Computed values

| Crystal | Method | Remark | Barrier height ΦBp [eV] |
|---|---|---|---|
| amorphous zirconia/crystalline tantalum interface, interfacial oxygen 7 nm⁻² | r²SCAN with HSE06 band edges | a learned potential made the glass; doubtful | 3.903 |